DFT results

r²SCAN+rVV10 predicts that Be4CdTe5 [I-4, tetragonal] (temperature: 300) has a lattice thermal conductivity in its best direction at 300 K by the Boltzmann equation in r2SCAN of 12.01 W/(m K), a mean lattice thermal conductivity with one isotope of each element at 300 K by the Boltzmann equation in r2SCAN of 12.72 W/(m K), a share of the heat-carrying phonons' scattering that is by four-phonon collisions at 300 K by the Boltzmann equation in r2SCAN of 7.1 %, a free path beyond which half of the heat is carried at 300 K by the Boltzmann equation in r2SCAN of 191.4 nm, a lattice thermal conductivity along a at 300 K by the Boltzmann equation in r2SCAN of 12.01 W/(m K) and a lattice thermal conductivity along b at 300 K by the Boltzmann equation in r2SCAN of 12.01 W/(m K).